| Crystal | Space group | Theory | Remark | Energy of mixing from InSbS2Se and InSbTe2Se in the P21/m structure [meV/atom] |
|---|---|---|---|---|
| ordered InSbTe0.5S1.5Se | Pm | PET-OMat-S+D3(BJ) (machine-learned potential) | doubtful: the cell and its end members may not have kept one structure | 39.95 |
| InSbTeSSe | Pm | PBEsol+D3(BJ) | doubtful: it includes the strain energy of another functional's geometry | 62.68 |
| ordered InSbTe1.5S0.5Se | Pm | rVV10 | doubtful: the cell and its end members may not have kept one structure | 24.48 |